Calculated properties

alpha-cristobalite SiO2 (101) surface carrying 4.9 × 10¹⁴ single silanols/cm², band of the bend of OH bonded to Si (mixed with the Si-O stretch of OH bonded to Si; motion of the slab's own bonds; the 3rd highest in wavenumber of 3 such; one mode per cell) at the reacting site before the step O-Ru(C5H5)(CO)2* + H2O → O-Ru(OH)(CO)2* + CpH (earlier: RuCpEt(CO)2 binds at O-H and loses Et as C2H6), computational cell 1.6 nm² in area by DFT (PBEsol) (remark: such values missed their lab check in r2SCAN+rVV10) → harmonic frequency ω 862 cm⁻¹